When the Ru-Pd-Al-Sn compound Ru3Pd3Al5Sn (Cmm2, No. 35) is calculated with MS-PBEl (remark: doubtful: it includes the strain energy of another functional's geometry), the E_f is -0.81 eV atom⁻¹.
We ran PET-MAD-S 1.6 (machine-learned potential) on La4RhZn3 (Pmm2) (remark: doubtful: it relaxed to a cell whose proportions differ from the given one's by over 8%) and found that its E_f is -0.45 eV atom⁻¹.
When Y4CGe2 (I4/mmm, No. 139) is calculated with r2SCAN, the E_f is -0.84 eV atom⁻¹.
When CH3BrClF (Pnma, No. 62) is calculated with r²SCAN+rVV10, the E_f is -0.46 eV atom⁻¹.
We ran PBEsol on RbHSe (rubidium hydroselenide) (P2_1/m, No. 11) and found that its E_f is -0.69 eV atom⁻¹.
When the potassium manganese iodide K2MnI6 (Fm-3m, No. 225) is calculated with vdW-DF2 (remark: doubtful: it includes the strain energy of another functional's geometry), the E_f is -1.28 eV atom⁻¹.
We ran r²SCAN+D3(BJ) on C5H5N3S (P-1) and found that its E_f is -0.03 eV atom⁻¹.
When the Sr-Ni-Ga compound SrNi2Ga2 (I4/mmm, No. 139) is calculated with OFR2 (remark: doubtful: it includes the strain energy of another functional's geometry), the E_f is -0.40 eV atom⁻¹.